DFT results

r²SCAN predicts that a silver-for-indium substitution (AgIn) in Bi<sub>5</sub>InLa<sub>2</sub> (Cmmm, no. 65) (1 in every 4 substituted) (remark: doubtful) has a substitutional energy of 0.24 eV.
HSE predicts that Sb substituting for Si in Ba5Ga5Si (P-6m2) (1 in 4) (remark: doubtful) has a substitutional energy of -2.31 eV.
r²SCAN predicts that Sn substituting for Ga in Ag2Ga2Se3Te (C2) (1 in 8) has a substitutional energy of 1.43 eV.
HSE predicts that an arsenic-for-phosphorus substitution (AsP) (next to 4 Cu and 3 Zr) in Cu<sub>2</sub>P<sub>3</sub>Zr<sub>2</sub> (P-1, no. 2) (1 in every 12 substituted) has a substitutional energy of 0.53 eV.
SCAN+rVV10 predicts that a cadmium-for-niobium substitution (CdNb) in NbS (P3m1, no. 156) (1 in every 18 substituted) (remark: doubtful: it includes the strain energy of another functional's geometry) has a substitutional energy of 2.41 eV.
HSE gives a molybdenum-for-chromium substitution (Mo<sub>Cr</sub>) in CrMn<sub>3</sub>V<sub>4</sub> (P4/mmm, no. 123) (1 in every 4 substituted) a substitutional energy of -0.50 eV.
HSE predicts that S substituting for Se (site 3 of 4) in HfZr2TaSe8 (P2/m) (1 in 16) (remark: doubtful: it includes the strain energy of another functional's geometry) has a substitutional energy of -0.25 eV.
HSE predicts that a nickel-for-platinum substitution (NiPt) (4-fold site) in AgPt<sub>3</sub>Sn<sub>4</sub>Sr<sub>2</sub> (P-4m2, no. 115) (1 in every 12 substituted) has a substitutional energy of 1.31 eV.
LDA predicts that an yttrium-for-barium substitution (YBa) in BaPdTe (P6<sub>3</sub>/mmc, no. 194) (1 in every 8 substituted) (remark: doubtful: it includes the strain energy of another functional's geometry) has a substitutional energy of 1.46 eV.
GGA-PBEsol predicts that In substituting for Cd in CdZn3Se2Te2 (P3m1) (1 in 4) has a substitutional energy of 0.77 eV.
HSE predicts that a nitrogen-for-oxygen substitution (NO) (site 3 of 3) in BaI<sub>2</sub>O<sub>6</sub> (C2/c, no. 15) (1 in every 24 substituted) has a substitutional energy of 4.91 eV.
r2SCAN+rVV10 predicts that Be substituting for P in Ag3PSe4 (Pmn21) (1 in 4) (remark: doubtful: it includes the strain energy of another functional's geometry) has a substitutional energy of 0.28 eV.
BEEF-vdW predicts that a strontium-for-magnesium substitution (SrMg) in Ca<sub>2</sub>MgO<sub>6</sub>Ru (C2/m, no. 12) (1 in every 4 substituted) (remark: doubtful: it includes the strain energy of another functional's geometry) has a substitutional energy of 1.26 eV.
GGA-PBEsol gives As substituting for Ge (site 1 of 3) in SnGe7 (R3) (1 in 28) a substitutional energy of -0.03 eV.
HSE gives a sulfur-for-oxygen substitution (SO) in OPdSc<sub>3</sub> (Cmcm, no. 63) (1 in every 6 substituted) a substitutional energy of 2.58 eV.
HSE gives a tellurium-for-sulfur substitution (TeS) (site 4 of 5) in Hg<sub>2</sub>S<sub>5</sub>Se<sub>3</sub>Zn<sub>6</sub> (P3m1, no. 156) (1 in every 15 substituted) (remark: doubtful: it includes the strain energy of another functional's geometry) a substitutional energy of 0.78 eV.